Benchmark for ZrCoH3 (Cmcm)

Density. Measurements give 6.5 g/cm³. Calculations give 6.418 g/cm³ with PBE, 6.37 g/cm³ with r2SCAN, 6.528 g/cm³ with rev-vdW-DF2, 6.669 g/cm³ with PBEsol and 6.42 g/cm³ with r²SCAN+rVV10.